Calculated properties

| Formula | System | Theory | Remark | Solution energy (from the free gas, negative if bound) [eV] |
|---|---|---|---|---|
| organosilicate glass (SiCOH) with one methyl group to three Si (modelled as Si30C10O55H30) | one N2 molecule, at one cell's lowest site, centred 2.51 Å from the nearest atom of the undisturbed glass, closest contact N to H 2.62 Å | r2SCAN on r2SCAN+rVV10 geometries | not checked against measurements; the glass is a bond-switching model; a structure isn't fully relaxed | -0.04 |